Computed values

[LDA] InGaZnO4 (indium gallium zinc oxide) (space group R3m), -4.5% uniaxial strain along [0001]: lattice constant a = 3.331 angstrom, cell length c = 24.34 angstrom, crystal density = 6.686 g/cm^3, mean NN distance = 1.938 angstrom, minimum first-shell distance around In = 2.155 angstrom, d_max from In to its first coordination shell = 2.173 angstrom [expt.: InGaZnO4 (R-3m): density = 6.1 g/cm³ (single crystal, epitaxial film, X-ray reflectivity)]